First-principles data

Crystal  System  Theory  Remark  Germanium-chlorine distance in the transition-state geometry, for the bond that forms [Å]  r‡(Ge-Ge), bond cleaved in the reaction [Å]  Lower bound on the imaginary frequency of the transition state [cm-1]
Ge(111) with one H bonded to every outermost Ge atom  etch step (*Ge)2GeCl2 + Cl(g) → (*Ge)GeCl3 + *Ge• (Cl• breaking the Ge-Ge back bond; once the site has reacted with 1 HCl), in-plane supercell area: 1.25 nm2  r2SCAN+rVV10  its electronic state is in doubt  2.23  3.01  38